r2SCAN gives intermetallic Mg3Pd12Au [No. 123] a mean Bader charge (Mg) of 1.62 e, a mean Bader charge (Pd) of -0.39 e and a mean Bader charge (Au) of -0.15 e.
r2SCAN gives lanthanum iron cobalt silicide (La2Fe3CoSi4) [No. 115] a mean Bader charge (La) of 1.50 e, a mean Bader charge (Fe) of -0.07 e, a mean Bader charge (Co) of -0.40 e and a mean Bader charge (Si) of -0.60 e.
r2SCAN gives strontium magnesium germanide (Sr3Mg7Ge4) [No. 12] a mean Bader charge (Sr) of 1.30 e, a mean Bader charge (Mg) of 1.08 e and a mean Bader charge (Ge) of -2.86 e.
r2SCAN gives lithium neptunium titanium selenide (Li3NpTi2Se6) [No. 12] a mean Bader charge (Li) of 0.90 e, a mean Bader charge (Np) of 1.78 e, a mean Bader charge (Ti) of 1.61 e and a mean Bader charge (Se) of -1.28 e.